Simulation summary

Formula  Symmetry  System  Theory  Remark  Result
copper  #225  ledge along [1-12] on the (110)-oriented surface, unreconstructed monolayer-high step modeled by a (5 3 -1) vicinal slab with 4.1 Å terraces, at the Cu site having 11 neighbors within a radius of 3.03 Å  GGA-PBEsol  -  outward relaxation perpendicular to the vicinal surface relative to the bulk-terminated position 0.03 angstrom; average change from bulk in the lengths of bonds to neighboring atoms -0.3 %; centre of gravity of the occupied d states referenced to the Fermi energy -2.81 eV
OH-terminated amorphous Al<sub>2</sub>O<sub>3</sub> (7.2 OH nm⁻²)  -  MoOCl4 adsorbed, slab cell with a surface area of 1.11 nm²  transition-state theory on r2SCAN+rVV10  not checked against measurements; includes a surface proton's move; one patch of a glass that a learned potential made; the slab has a lower form  Arrhenius parameter E<sub>a</sub> of molecular desorption at 250 °C 1.47 eV; log₁₀ of the Arrhenius prefactor for desorption of the intact molecule, in s⁻¹, at 250 °C 17.8; log10 k<sub>des</sub> (k<sub>des</sub> in s⁻¹) for desorption of the intact molecule at 150 °C 0.2; log10 k<sub>des</sub> (k<sub>des</sub> in s⁻¹) for desorption of the intact molecule at 250 °C 3.6; log10 k<sub>des</sub> (k<sub>des</sub> in s⁻¹) for desorption of the intact molecule at 350 °C 5.8; log10 k<sub>des</sub> (k<sub>des</sub> in s⁻¹) for desorption of the intact molecule at 450 °C 7.4